Formula, Space group, System, Method, Remark, Result
In2BAlN4, I-4, "+2% biaxial strain in the (001) plane, other dimensions held", PBE+D4, -, "energy relative to the unstrained cell 11.79 meV/atom; mean in-plane stress, positive in tension 8.162 GPa"
Si2CGe, Pm, +0.8% uniaxial strain along [001], PET-OMat-S (machine-learned potential), -, "energy relative to the unstrained cell 0.469 meV/atom; uniaxial stress, positive in tension 1.224 GPa"
GeSi2O6, C2, "-4.5% biaxial strain in the (001) plane, other dimensions held", DFT-PBEsol, -, "energy relative to the unstrained cell 15.65 meV/atom; mean in-plane stress, positive in tension -4.582 GPa"
NbMoRuCo, Pmmm, "+2.4% biaxial strain in the (001) plane, other dimensions held", MACE-MPA-0 (machine-learned potential), -, "energy relative to the unstrained cell 23.19 meV/atom; mean in-plane stress, positive in tension 9.963 GPa"
LaYAl2S6, R32, "+2.4% biaxial strain in the (0001) plane, other dimensions held", CHGNet 0.3.0 (machine-learned potential), -, "energy relative to the unstrained cell 12.35 meV/atom; mean in-plane stress, positive in tension 4.072 GPa"
Ba4SbNbS8, C2/m, "+2.4% uniaxial strain along [010], other dimensions held", DFT-PBE, doubtful, energy relative to the unstrained cell 4.426 meV/atom
Co2Ni3CuAl6, Cm, "-4.5% uniaxial strain along [001], other dimensions held", EAM (force field), -, "energy relative to the unstrained cell 18.33 meV/atom; uniaxial stress, positive in tension -10.83 GPa"
ordered In0.5Ga0.5Sb, P3m1, -3.6% uniaxial strain along [11-20], RPBE+D3, -, "energy relative to the unstrained cell 8.681 meV/atom; uniaxial stress, positive in tension -2.435 GPa"
PdNi6AgIn4, Pmm2, +0.75% biaxial strain in the (001) plane, PET-OMAD-S (machine-learned potential), -, "energy relative to the unstrained cell 1.047 meV/atom; mean in-plane stress, positive in tension 1.371 GPa"
Cu2PbO2, C2/c, -2.25% biaxial strain in the (001) plane, DFT-PBE, -, "energy relative to the unstrained cell 3.972 meV/atom; mean in-plane stress, positive in tension -1.444 GPa"
MnP-type NiSi, Pnma, +3% biaxial strain in the (001) plane, GFN1-xTB (tight binding), doubtful: it relaxed to a cell whose proportions differ from the given one's by over 8%, "energy relative to the unstrained cell 8.016 meV/atom; mean in-plane stress, positive in tension 3.299 GPa"
ordered Mg0.5Zn0.5O, I4_1/amd, +0.5% uniaxial strain along [100], PET-OMAD-S (machine-learned potential), -, "energy relative to the unstrained cell 0.145 meV/atom; uniaxial stress, positive in tension 0.956 GPa"